Computed values

tin disulfide, two-dimensional (2D) nanosheet, -0.8% uniaxial strain along the shortest lattice vector | WC | ionization energy 6.71 eV
ordered GeS0.5Se0.5, two-dimensional (2D) nanosheet, lattice parameters set to Sn2SSe values | rSCAN | ionization energy 5.44 eV
InCl3, sheet | GGA-PBEsol | ionization energy 8.14 eV
BiPN2F2, two-dimensional (2D) nanosheet | PBE+D3(BJ) | ionization energy 5.32 eV